Compound; Space group; Case; Method; Remark; Result
Al2RhSe5; C2/m; -; r²SCAN; -; "D_calc 5.15 g/cm^3; energy relative to competing phases 30 meV/atom; cohesive energy E_c 3.95 eV per atom"
LaCo4Ru; Cmmm; -; GGA-PBEsol; -; "D_calc 9.14 g/cm^3; DOS(E_F) 1.75 per eV per atom"
ZrBe2C2; P-3m1; -; r²SCAN+rVV10; -; "D_calc 4.71 g/cm^3; energy relative to competing phases 67 meV/atom; cohesive energy E_c 6.35 eV per atom; DOS(E_F) 0.06 per eV per atom"
Ni3MoO6; C2; -; r²SCAN+U; -; volume per atom 10.8 Å³ per atom
MnPd3; P63/mmc; -; revTPSS; -; "D_calc 10.75 g/cm^3; DOS(E_F) 1.06 per eV per atom"
(102)-oriented chalcopyrite copper gallium diselenide surface; I-42d; -; r²SCAN; -; surface formation energy 0.48 J m⁻²
V5O6; Fddd; -; r²SCAN; -; magnetization M 0.00 μ_B/atom
TiIrAs; Pnma; -; r²SCAN+rVV10; -; incompressibility 219 GPa
Cu2CTe3; P21/m; -; r²SCAN+rVV10; -; magnetization M 0.00 μ_B/atom
Co3Si5; C2/m; -; r²SCAN; -; volume per atom 11.9 Å³ per atom
MgSc2S4; P2/m; -; r²SCAN; -; "D_calc 2.84 g/cm^3; cohesive energy E_c 5.10 eV per atom"
ScSn3Bi5; P4/nmm; -; r²SCAN+rVV10; -; magnetization M 0.00 μ_B/atom
SrMnBi2; I4/mmm; -; r²SCAN; -; "D_calc 7.60 g/cm^3; energy relative to competing phases 5 meV/atom; cohesive energy E_c 2.98 eV per atom; DOS(E_F) 0.20 per eV per atom"
ordered Mg0.75Zn0.25O; I4/mmm; -; r²SCAN; -; formation energy -2.62 eV per atom
Ru2O5; Pbcm; -; r²SCAN; -; incompressibility 173 GPa
Mn2FeRuO6; R3; start: r²SCAN; spin-polarised G0W0@r²SCAN; -; energy separation from the CBM up to the lowest empty d state in one-shot GW on r2SCAN 0.00 eV
tetradymite-type Sb2Te2S; -; -; rVV10; -; formation energy -0.19 eV per atom
Sc2MoO5; C2/c; -; r²SCAN; -; formation energy -3.09 eV per atom
TiNiSi; P-62m; -; r²SCAN; the magnetic order is undecided; "largest atom-resolved magnetic moment 0.07 μ_B; net magnetization 0.05 T; modulus of the electron spin polarization P(E_F) 19 %; energy of the lowest non-ferromagnetic order relative to the ferromagnetic state 1 meV per magnetic atom"
Sc2Sn; P-62m; -; r²SCAN; -; incompressibility 72 GPa
Y6Fe3Ni; Cm; -; r²SCAN; -; volume per atom 23.8 Å³ per atom
Sn2P2S6; Pc; -; G0W0 with the Bethe-Salpeter equation (from r²SCAN); -; "lowest G₀W₀-BSE excitation energy at Q = 0 3.11 eV; theoretical exciton binding energy included in the optical gap 0.24 eV"
Na12Mg2W3O17; P-1; (-115) surface; r²SCAN+rVV10; -; ionization potential (IP) 3.74 eV
BiPtS3; P4/nmm; -; r²SCAN+rVV10; -; formation energy -0.10 eV per atom